Simulation summary

HSE06 on r2SCAN geometries predicts that a Zn atom (neighbours O at 1.89, 2.06, 2.17 and 2.19 Å; nearest metal Zn at 2.96 Å; 4.45 Å from the defect) at an O vacancy (charge +1; the missing O was bonded to 3 In and 1 Ga; nearest metals In at 1.5 Å, In at 2.1 Å, In at 2.4 Å, Ga at 2.8 Å and In at 3.6 Å) in melt-quenched amorphous InGaZnO₄ (quench rate 270 K/ps) (remark: a learned potential made the glass; this form is never the stable one in HSE06) has a N_s↑ − N_s↓ in the atom's PAW sphere of 0.004 electrons, a p-projected spin density integrated over the atomic PAW sphere of 0.002 electrons and a l = 2 spin population in the atom's PAW augmentation sphere of 0.001 electrons.
LAK on r2SCAN geometries predicts that an O atom (neighbours Ga at 1.82 Å (which has 3 O), Ga at 1.85 Å (5 O), Ga at 2.06 Å (5 O); 3.77 Å from the defect) at interstitial H (charge 0; as a hydroxyl; nearest metals Ga at 2.4 Å, Ga at 2.6 Å, Ga at 2.6 Å, Ga at 3.2 Å and Ga at 3.2 Å) in amorphous-phase Ga₂O₃ (remark: a learned potential made the glass; this form is never the stable one in HSE06) has a N_s↑ − N_s↓ in the atom's PAW sphere of 0.008 electrons and a p-projected spin density integrated over the atomic PAW sphere of 0.052 electrons.